Computed values

silicon(100) with a molybdenum disilicide overlayer, with interfacial Be by r2SCAN with HSE06 band edges (remark: this method failed its lab check) => Φ_Bn 0.62 eV, Φ_Bp 0.50 eV
copper monotelluride (001)/calcium fluoride (111) Schottky contact by r2SCAN+rVV10 with HSE06 band edges (remark: this method failed a lab check: a barrier's change between two metals on one substrate) => Φ_Bn 4.83 eV, Φ_Bp 4.66 eV
cesium(110)/scandium(III) selenide (111) Schottky contact by r2SCAN+rVV10 with HSE06 band edges (remark: this method failed a lab check: a barrier's change between two metals on one substrate) => Φ_Bn 0.15 eV, Φ_Bp 1.10 eV
nickel(111)/zinc diselenide (110) Schottky contact by r2SCAN+rVV10 with HSE06 band edges (remark: this method failed a lab check: a barrier's change between two metals on one substrate) => Φ_Bn 1.31 eV, Φ_Bp 0.34 eV
germanium(110) with a MoNi3 overlayer by r2SCAN with HSE06 band edges (remark: this method failed its lab check) => Φ_Bn 0.54 eV, Φ_Bp 0.11 eV
silicon(110) with a diplatinum silicide overlayer, with interfacial P by r2SCAN with HSE06 band edges (remark: this method failed its lab check) => Φ_Bn 0.46 eV, Φ_Bp 0.65 eV
silver(111) on paratellurite-type tellurium dioxide (101) by r2SCAN+rVV10 with HSE06 band edges => Φ_Bn 1.38 eV
TiSb2 on 4H-SiC(000-1) by r2SCAN with HSE06 band edges (remark: this method failed its lab check) => Φ_Bn 1.39 eV, Φ_Bp 1.74 eV
Ti2AlC(0001)/AlInP2(112) [zincblende (110)] Schottky contact by r2SCAN+rVV10 with HSE06 band edges (remark: this method failed a lab check: a barrier's change between two metals on one substrate) => Φ_Bn 0.80 eV, Φ_Bp 1.38 eV
P63/mmc Zn(0001) on I4/mmm Rb2HgO2(001) by r2SCAN+rVV10 with HSE06 band edges (remark: this method failed a lab check: a barrier's change between two metals on one substrate) => Φ_Bn 2.62 eV, Φ_Bp 0.78 eV
cadmium(0001) on carbon(001) (diamond type) by r2SCAN+rVV10 with HSE06 band edges => Φ_Bn 4.25 eV
Co in place of Mo at the interface of MoSi2(110) on Si(111), 1.95×10¹⁴ per cm² by r2SCAN (remark: an idealized interface; this method failed its lab check) => electron barrier height 0.07 eV, p-type SBH 0.71 eV
silicon(100) with an α-FeSi2 overlayer, with interfacial Ga by r2SCAN with HSE06 band edges (remark: this method failed its lab check) => Φ_Bn 0.73 eV, Φ_Bp 0.39 eV
silicon(100) with a ditantalum silicide overlayer, with interfacial H by r2SCAN with HSE06 band edges (remark: this method failed its lab check) => Φ_Bn 0.41 eV, Φ_Bp 0.71 eV
cobalt monogermanide (001)/tin diselenide (0001) Schottky contact by r2SCAN+rVV10 with HSE06 band edges (remark: this method failed a lab check: a barrier's change between two metals on one substrate) => Φ_Bn 0.21 eV, Φ_Bp 1.05 eV
gallium arsenide/Al0.8Si0.2O1.37N0.15 interface by r2SCAN with hybrid band edges (remark: a learned potential made the glass; this method failed its lab check) => electron barrier height 2.447 eV, hole barrier height 3.341 eV
zirconium silicon sulfide (001)/calcium molybdate (001) Schottky contact by r2SCAN+rVV10 with HSE06 band edges (remark: this method failed a lab check: a barrier's change between two metals on one substrate) => Φ_Bn 0.58 eV, Φ_Bp 4.24 eV
cadmium selenide (10-10) with a TiPt3 overlayer by r2SCAN with HSE06 band edges (remark: this method failed its lab check) => Φ_Bn 0.17 eV, Φ_Bp 1.25 eV
YPt3(100)/V2Se9(110) Schottky contact by r2SCAN+rVV10 with HSE06 band edges (remark: this method failed a lab check: a barrier's change between two metals on one substrate) => Φ_Bn 0.82 eV, Φ_Bp 0.71 eV
titanium(III) oxide (01-12)/tantalum pentoxide (100) Schottky contact by r2SCAN+rVV10 with HSE06 band edges (remark: this method failed a lab check: a barrier's change between two metals on one substrate) => Φ_Bn 0.35 eV, Φ_Bp 4.33 eV
AlGaSb2(110) with a MoAl5 overlayer by r2SCAN with HSE06 band edges (remark: this method failed its lab check) => Φ_Bn 0.30 eV, Φ_Bp 0.55 eV
germanium(110) with a ScPd3 overlayer by r2SCAN with HSE06 band edges (remark: this method failed its lab check) => Φ_Bn 0.46 eV, Φ_Bp 0.19 eV
silicon(100) with a tantalum disilicide overlayer, with interfacial Hf by r2SCAN with HSE06 band edges (remark: this method failed its lab check) => Φ_Bn 0.58 eV, Φ_Bp 0.54 eV
silicon(110) with an YAu overlayer by r2SCAN with HSE06 band edges (remark: this method failed its lab check) => Φ_Bn 0.31 eV, Φ_Bp 0.81 eV
zinc oxide (10-10) with a divanadium carbide overlayer by r2SCAN with HSE06 band edges (remark: this method failed its lab check) => Φ_Bn -0.20 eV, Φ_Bp 2.70 eV
thorium(100)/Bi2Al4O9(001) Schottky contact by r2SCAN+rVV10 with HSE06 band edges (remark: this method failed a lab check: a barrier's change between two metals on one substrate) => Φ_Bn 0.99 eV, Φ_Bp 2.87 eV
scandium trialuminide (100)/strontium dialuminate (100) Schottky contact by r2SCAN+rVV10 with HSE06 band edges (remark: this method failed a lab check: a barrier's change between two metals on one substrate) => Φ_Bn 0.88 eV, Φ_Bp 4.71 eV
NbRh3(100)/CZTSe(100) Schottky contact by r2SCAN+rVV10 with HSE06 band edges (remark: this method failed a lab check: a barrier's change between two metals on one substrate) => Φ_Bn 0.22 eV, Φ_Bp 0.54 eV
nickel disilicide (110)/antimony trisulfide (101) Schottky contact by r2SCAN+rVV10 with HSE06 band edges (remark: this method failed a lab check: a barrier's change between two metals on one substrate) => Φ_Bn 0.33 eV, Φ_Bp 1.46 eV
1L zirconium nitride chloride/tantalum nitride (100) interface by r2SCAN+rVV10 with HSE06 band edges (remark: this method failed a lab check: a barrier's change between two contacts, against spectra) => Φ_Bn -0.181 eV, Φ_Bp 3.063 eV
ruthenium aluminide (110) on scheelite-type YLF(112) by r2SCAN+rVV10 with HSE06 band edges => Φ_Bn 3.83 eV
FeNi(100)/ruthenium diantimonide (110) Schottky contact by r2SCAN+rVV10 with HSE06 band edges (remark: this method failed a lab check: a barrier's change between two metals on one substrate) => Φ_Bn -0.04 eV, Φ_Bp 0.56 eV